Simulation summary

Formula  Symmetry  Functional  Net magnetic moment [μB/atom]
Tl2InPuBr6  P21/c, no. 14  r2SCAN+U  0.50
MnGaIrO6  C2/c  r2SCAN+U  0.00
Sr14Al8Bi3  R-3, no. 148  r2SCAN  0.02
EuTiO3Cl  C2/m  r2SCAN  1.00
SrCuTeO5  C2/c  r2SCAN  0.00
cubic Laves phase cerium dialuminide  -  r2SCAN  0.36
CrTiTe4  C2/m, no. 12  r2SCAN+rVV10  0.44
NiPd5  P-62m, no. 189  r2SCAN  0.44
Na2TlVBr6  P1, no. 1  r2SCAN+U+rVV10  0.20
LaMg2MnN4  Pmn21  r2SCAN  0.25
HfFe5P3  P21/m, no. 11  r2SCAN  0.54
Gd2VO4(PO4)  I-4m2, no. 119  r2SCAN  0.00
Gd4Ru6O19  I23, no. 197  r2SCAN  1.24
CaY3Co8P8  P4/mmm, no. 123  r2SCAN  0.00
Mn2AlSi  Pmmm, no. 47  r2SCAN  0.00
AgRuBrCl6  P1  r2SCAN+rVV10  0.22
RbAg2ReCl8  P-1, no. 2  r2SCAN+rVV10  0.17
K2AcRu2O7  I4/mmm, no. 139  r2SCAN  0.00
Fe3Ni  I4/mmm, no. 139  r2SCAN  2.30
C10H8MnO6  C2/c, no. 15  r2SCAN+rVV10  0.00
Zr4Fe7Ge6  Im-3m, no. 229  r2SCAN  0.00
Ba(BF4)3  P63/m, no. 176  r2SCAN  0.06
Ca6PdSi2  P-62m, no. 189  r2SCAN  0.03
CaCo2AsN  Cmcm, no. 63  r2SCAN  0.00